(010) K<sub>2</sub>AgAuS<sub>2</sub> surface (space group C2/m, #12), 6.3 Å film
functional: GGA-PBEsol
valence band maximum below the vacuum level: 4.81 eV

BaRuZnP (space group P4/nmm), (100) surface, 7.9 Å film
functional: HSE
remark: doubtful: it includes the strain energy of another functional's geometry
E<sub>surf</sub>: 0.84 J m⁻²

LiBa<sub>3</sub>SrBi<sub>3</sub>O<sub>12</sub> (space group R-3m, #166)
functional: mBJ
calculated band gap: 1.94 eV

ordered Ba<sub>0.75</sub>Sr<sub>0.25</sub>Au (space group Im-3m, #229), neutral Sr vacancy (V<sub>Sr</sub>), 32-atom cell
functional: HSE
near-Fermi-level density of states (DOS, window half-width ≈ 0.4 eV): 0.637 states/eV per atom

(100) LaMn<sub>2</sub>GeSi surface (space group I4mm, #107), 6.0 Å film
functional: HSE
net magnetic moment μ: 1.36 μB per atom

Ti<sub>6</sub>Al<sub>2</sub>C (space group Fm-3m, #225)
functional: GGA-PBEsol
length of lattice vector a: 8.162 Å
crystal density: 4.314 g/cc
avg. NN distance r<sub>NN</sub>: 2.263 Å
minimum interatomic distance: 2.084 Å

(100) Sc<sub>3</sub>SiN surface (space group P4/mbm, #127), 12.1 Å film
functional: GGA-PBEsol
E<sub>surf</sub>: 1.57 J m⁻²

RhCo<sub>2</sub> (space group Fd-3m, #227), neutral Co vacancy (V<sub>Co</sub>), 24-atom cell, Co-rich
functional: GGA-PBEsol
E<sub>f</sub>: 0.89 eV

(010) Y<sub>2</sub>PtGa<sub>2</sub> surface (space group C2/m, #12), 6.4 Å film
functional: r2SCAN+D3(BJ)
vacuum work function: 3.84 eV

RhPt5In2 (space group Pbam), neutral Rh-on-In antisite, 32-atom cell
functional: r²SCAN
near-Fermi-level density of states (DOS, window half-width ≈ 0.4 eV): 0.852 states/eV per atom

Sn2Si5C4Ge3 (space group Cm)
functional: GGA-PBEsol
near-Fermi-level density of states (DOS, window half-width ≈ 0.4 eV): 0.159 states/eV per atom
shear modulus (VRH average): 61.94 GPa
aggregate Young's modulus Y (VRH): 158.5 GPa
ν<sub>VRH</sub>: 0.279
empirically estimated Vickers hardness: 9.352 GPa

Ba<sub>3</sub>Au<sub>2</sub>Zn<sub>2</sub>As<sub>4</sub> (space group P-3m1, #164), Au-site Mg (Mg<sub>Au</sub>), 1 in 6
functional: SOGGA
remark: doubtful
total magnetization of the cell: 0.334 μB
maximum spin magnetic moment on a single atom: 0.007 μB

SrPd<sub>6</sub>Sb<sub>4</sub> (space group P-6m2, #187), neutral Pd-on-Sb antisite defect (Pd<sub>Sb</sub>) (9-fold site), 33-atom cell, from the pure elements
functional: HSE
remark: doubtful: it includes the strain energy of another functional's geometry
E<sub>f</sub>: 2.11 eV

Cs<sub>2</sub>ZnSnTe<sub>2</sub>Se<sub>2</sub> (space group C2, #5)
functional: DFT-LDA
E<sub>f</sub>: -0.73 eV atom⁻¹

Hf<sub>2</sub>ZrTiSe<sub>8</sub> (space group C2/m, #12), nanosheet, 1 layer
functional: PET-OMAD-S+D3(BJ) (machine-learned potential)
E<sub>f</sub>: -1.07 eV atom⁻¹

(110) Ti<sub>2</sub>CoGa surface (space group P4/mmm, #123), 3.9 Å film
functional: AM05
vacuum work function: 3.46 eV